Simulation summary

Au2Ag8In [C2/m], (001) surface, 12.5 Å film by AM05 (remark: doubtful: it includes the strain energy of another functional's geometry) -> surface formation energy 1.33 J m-2
Li$_2$O (101) surface [P4$_2$/mnm], 10.0 Å thick film by sX-LDA (remark: doubtful: it includes the strain energy of another functional's geometry) -> surface formation energy 1.03 J m-2